At the PBEsol + transition-state theory with r2SCAN vibrations level, a vacant Si site on the Si-terminated (111) facet of TiSi₂ in the C54 structure (ideal cut, with a the shortest axis and c the longest) (remark: the same calculation in r2SCAN missed its lab check on pure metals' adatoms; another, rearranged cut of this plane is lower; the path runs obliquely to this direction) shows a base-10 logarithm of the defect diffusion coefficient (cm²/s) across [-110] at 300 °C of -13.1, a log10 of the surface-layer thickness–diffusivity product for mass transport (δD, cm^3 s^-1), 100 °C, across [-110], at exact stoichiometry of -35.2, a log10 of the surface-layer thickness–diffusivity product for mass transport (δD, cm^3 s^-1), 300 °C, across [-110], at exact stoichiometry of -26.4 and a log10 of the surface-layer thickness–diffusivity product for mass transport (δD, cm^3 s^-1), 400 °C, across [-110], at exact stoichiometry of -24.0.

According to r2SCAN + transition-state theory with r2SCAN vibrations, substitutional Al on the Cu sublattice paired with a single Cu vacancy in monoclinic CuAl (#12) (β = 125°) (remark: this method missed its lab check on diffusion in compounds; a lower path may exist) has a log₁₀ of the defect's own diffusivity parallel to b (cm²/s, not multiplied by defect concentration) at 300 °C of -15.8.